Calculated properties

Crystal & Symmetry & Theory & Remark & net magnetic moment μ [μ_B/atom] \\
\hline
YZn$_2$ & P6/mmm & r2SCAN & - & 0.0 \\
Cu3 Nd1 Ni4 O12 & R$\bar{3}$, no. 148 & r2SCAN & 4f moments left out & 0.0 \\
Ca$_7$PbCu$_8$O$_{16}$ & P4/mmm & HSE06 & - & 0.0 \\
ScHf$_2$Ge$_4$VSe$_{12}$ & P3 & r²SCAN+rVV10 & the magnetic order is undecided & 0.1 \\
Na$_2$Si$_2$O$_3$Se$_2$ & C2 & r2SCAN & - & 0.0 \\
SmTe$_2$I & Cmcm & r²SCAN+rVV10 & 4f moments left out & 0.0 \\
TiV2AlB4 & P63/mmc & PBEsol & - & 0.0 \\
orthorhombic LaInO$_3$ & - & r2SCAN & - & 0.0 \\
CsPd$_2$Sb & Pmmn & r²SCAN+rVV10 & - & 0.0 \\
KLi2AgP2O7 & C2/c & r²SCAN+rVV10 & - & 0.0 \\
TiNb$_8$Ga$_8$Sb$_7$ & P4mm & r²SCAN+rVV10 & the magnetic order is undecided & 0.0 \\
Lu14Si14O47 & Cm & r2SCAN & - & 0.0 \\
CaTiTeO$_6$ & P312 & r2SCAN & - & 0.0 \\
Hf$_2$GeSi$_3$ & I$\bar{4}$m2 & r2SCAN & - & 0.0 \\
SrAl$_3$ & P6$_3$/mmc & r2SCAN & - & 0.0 \\
NbSCl & P-3m1 & HSE06+D3 & - & 0.0 \\